First-principles data

With r2SCAN, we obtain for Mo on the Ta site (Mo_Ta) in Ta2N (ditantalum nitride) (space group P-31m) (chemical potentials bounded by the elemental phases or spontaneous vacancy formation, competing compounds not considered) (remark: not checked against measurements) a defect formation energy of dissolved Mo, Ta-rich chemical potentials, bulk Mo reference of 1.07 eV and a defect formation energy of dissolved Mo, N-rich chemical potentials, bulk Mo reference of -0.47 eV.
Calculations on cyclo[CH(SiI)CHCHCHCH] adsorbed on Si-terminated TaSi2(10-12) with RPBE//rev-vdW-DF2 (remark: the same calculation in rev-vdW-DF2 missed its lab check) yield a formation energy relative to HI(g), SiH4(g), CH4(g) and H2(g) of 5.81 eV.
With r2SCAN, we obtain for the Σ7 (321)[-111] symmetric tilt grain boundary in fcc Rh (remark: this method missed its lab check) a GB energy of 1.349 J/m^2 and a V_xs/A of 0.25 Å.
With PBEsol ΔSCF on r²SCAN+rVV10 geometries, we obtain for a surface O atom (bonded to H and Zn, and to Hf of the adsorbate; donating an H bond to O; 0.5 Å above the adsorbate-free surface's top heavy atom) beside the adsorbed product of the step O-H* + Hf(NMe2)4 → O-Hf(NMe2)3* + HNMe2 on hydroxylated wurtzite ZnO(0001) (5.6 bridging OH/nm²) (areal coverage of 0.92 per square nanometer) (remark: its lab check passed, but had no case like this; the slab has an unscreened polarization field; the slab's own field lowers the top's lines by roughly 0.2 eV against the substrate's; the product may have lower forms) an O 1s core ionization energy (relative to the vacuum level of the surface with no adsorbate, calibrated using one experimental peak) of 534.39 eV and an O 1s core-level shift with respect to the substrate line of 0.86 eV.